First-principles data

- anatase TiO₂, Co substitutional on Ti, net spin moment: 3 μB for charge +2, 2 μB for charge +1, metastable defect configuration for charge +2: HSE06 (remark: the same atoms are lower as another defect; from an extrapolated curve; such barriers missed their lab check, and real ones can be far lower) classical electron capture barrier at charge +2 from the configuration coordinate diagram 1.17 eV, Marcus electron-capture barrier, q = +2 1.05 eV
- monoclinic HfO₂, complex of a C substitutional on O and a La substitutional on Hf, O sublattice position coordinated by 3 Hf atoms, mean separation 2.08 Å, total spin magnetization 0 μB (charge state +3), 1 μB (charge state +2): HSE06 (remark: it has rearranged away from the named sites; from an extrapolated curve; such barriers missed their lab check, and real ones can be far lower) classical electron capture barrier at charge +3 from the configuration coordinate diagram 0.68 eV